MGGAC gives a neutral O interstitial defect (O_{i}) in MnPd9Sc2 (space group P4/mmm) (24-atom simulation cell) a density of states within about 0.4 eV of the Fermi level of 0.594 states/eV per atom, a spin polarisation near the Fermi level of -5.52 %, a net spin moment of the cell of 9.626 μB and a largest spin moment on one atom of 4.246 μB.
vdW-DF2 predicts that Mo3TaW (space group I4mm) (remark: doubtful: it includes the strain energy of another functional's geometry) has an energy of formation of 0.0 eV/atom.
GGA-PBEsol predicts that AsB2P (space group P-4m2) has a median energy of the optical transitions of 5.702 eV and an energy of mixing from BP and BAs in the F-43m structure of 14.39 meV/atom.
HISS predicts that Hf3Ti2W (space group Cmmm) has a theoretical band gap of 0.0 eV.
rev-vdW-DF2 gives a freestanding sheet of Ga2In2SSe3 (space group Pm) (layer count 1) (remark: doubtful) an electron affinity of 4.6 eV.
r²SCAN predicts that the (010) surface of TiCoP (space group Pnma) (3.5 Å film) has a surface energy of 2.6 J/m2.
r2SCAN+rVV10 gives a neutral Mo-on-Li antisite (site 1 of 2) in LiMoS2 (space group P-1) (32-atom cell, from the pure elements) a defect formation energy of 3.3 eV.
WC predicts that MnNSc3 (space group R-3c) (remark: doubtful: it includes the strain energy of another functional's geometry) has an energy of formation of -0.8 eV/atom.
HSE predicts that a Nb substitutional on Mo (Nb_{Mo}) in MoW3 (space group C2/m) (1 of 8 replaced) has a density of states within about 0.4 eV of the Fermi level of 0.351 states/eV per atom.
HSE gives a sheet of In2ZrSe3 (space group P21/m) (1 layer) an ionization energy of 4.4 eV.
r²SCAN predicts that AuHfPd2 (110) (space group P4/mmm) (t_film = 4.8 Å) has a work function of 4.4 eV.
r²SCAN gives BiCeOS2 (100) (space group P4/nmm) (t_film = 8.1 Å) a density of states within about 0.2 eV of the Fermi level of 0.770 states/eV per atom, a spin polarisation near the Fermi level of 65.12 % and a largest spin moment on one atom of 0.702 μB.
SG4 gives AsMo3 (space group Pm-3n) an energy of formation of -0.1 eV/atom.
GGA-PBEsol predicts that Al2CeZn2 (space group I4/mmm) has a spin polarisation near the Fermi level of 77.49 % and a largest spin moment on one atom of 0.597 μB.
DFT-LDA predicts that Cr2Ti (space group Fd-3m) has a density of states within about 0.4 eV of the Fermi level of 0.678 states/eV per atom.
GGA-PBEsol predicts that ZrCoGe (space group P4/nmm) has a density of states within about 0.4 eV of the Fermi level of 0.747 states/eV per atom.